Computed values

According to DFT (PBEsol), a Tl dopant on a Ga site in tetragonal Zr<sub>2</sub>Pt<sub>2</sub>GaBi (I-42d) (1/4 substitution) has a substitutional energy of 0.94 eV. According to DFT (LDA), a P dopant on a N site (next to 3 Mo and 2 Zr) in hexagonal ZrMoN<sub>2</sub> (P-6m2) (1/16 substitution) (remark: doubtful: it includes the strain energy of another functional's geometry) has a substitutional energy of 2.26 eV. According to SG4, an Al dopant on a Cd site in chalcopyrite CdSnAs<sub>2</sub> (1/8 substitution) (remark: doubtful) has a substitutional energy of -0.20 eV. According to DFT (PBEsol), a Sn dopant on a Bi site in monoclinic Y<sub>4</sub>GeBiSe<sub>2</sub> (P2/m) (1/4 substitution) has a substitutional energy of 0.33 eV.